A substitutional Ge impurity at the Si site (Ge_{Si}) in α-Si₃N₄ (on the 6c site with 4 N neighbours at a mean 1.74 Å) was studied in hybrid DFT (HSE06), where its closest germanium–nitrogen distance, charge state 0 equals 1.81 Å, its Ge displacement from the ideal lattice site, charge state 0 equals 0.03 Å, its closest germanium–nitrogen distance, charge state -2 equals 1.99 Å and its Ge displacement from the ideal lattice site, charge state -2 equals 1.62 Å.

Within hybrid DFT (HSE06), a substitutional Ge impurity at the C site (Ge_{C}) in Si₂CN₄ (Aea2) (remark: this charge state isn't settled) is found to have a closest germanium–nitrogen distance, charge state +1 of 1.69 Å, a Ge displacement from the ideal lattice site, charge state +1 of 1.01 Å, a closest germanium–nitrogen distance, charge state 0 of 1.65 Å, a Ge displacement from the ideal lattice site, charge state 0 of 0.19 Å, a closest germanium–nitrogen distance, charge state -1 of 1.72 Å and a Ge displacement from the ideal lattice site, charge state -1 of 0.64 Å.

Within DD-RSH-CAM, a substitutional Ge impurity at the Al site (Ge_{Al}) in Al₃YN₄ (Cm) (an ordered alloy, on the 2a site with 4 N neighbours at a mean 1.96 Å) is found to have a closest germanium–nitrogen distance, charge state +1 of 1.88 Å, a Ge displacement from the ideal lattice site, charge state +1 of 0.01 Å, a closest germanium–nitrogen distance, charge state -1 of 1.95 Å and a Ge displacement from the ideal lattice site, charge state -1 of 0.20 Å.

A substitutional Ge impurity at the B site (Ge_{B}) in c-BN was studied in DD-RSH-CAM, where its closest germanium–nitrogen distance, charge state +1 equals 1.75 Å, its Ge displacement from the ideal lattice site, charge state +1 equals 0.00 Å, its closest germanium–nitrogen distance, charge state 0 equals 1.76 Å and its Ge displacement from the ideal lattice site, charge state 0 equals 0.13 Å.